{"compound": "Ru diffusion along the Σ11 (113)[1-10] symmetric tilt grain boundary in fcc Rh", "method": "DFT (r2SCAN)", "remark": "this method missed its lab check", "Ru–V pair migration energy along [1-10] (Rh sites) [eV]": 1.02}